hexagonal FePtAs in P-62m, No. 189
functional: WC
computed band gap: 0.00 eV